Calculated properties

## interstitially incorporated O close to where the SiO₂ film meets the 4H-SiC(11̄00) substrate, on the a-SiO₂ side, 0.1 Å from interface 2, bonds to Si: 3 at charge +2, 2 at charge -2
r²SCAN results
remark: one site in one model; includes a wider rearrangement of the stack; the defect moves or rebonds away from this site; its depth differs with its charge; the same calculation in HSE06 missed its lab check
defect effective U parameter centered on charge state +1: 0.67 eV